Simulation summary

We ran DFT (r2SCAN) on tetragonal Fe3B in I-4 and found that its maximum ρλ over the transport axes is 17.7 ×10⁻¹⁶ Ω m² and its current spin polarization is 75 %.
When Ca7Pt4Sn13 in P4/m is calculated with DFT (r2SCAN), the D(EF) with spin-orbit interaction is 0.39 per eV per atom.
When monoclinic Na₂In₂ZrS₆ in C2/m is calculated with DFT (r2SCAN), the shortest Zr–S distance is 2.59 angstrom, the shortest In–S distance is 2.62 angstrom and the shortest Na–S distance is 2.88 angstrom.
When orthorhombic MgCu₂Zn₆ in Immm is calculated with DFT (r2SCAN), the Zn–Zn nearest-neighbor distance is 2.39 angstrom, the shortest Cu–Zn distance is 2.61 angstrom and the shortest Mg–Zn distance is 2.77 angstrom.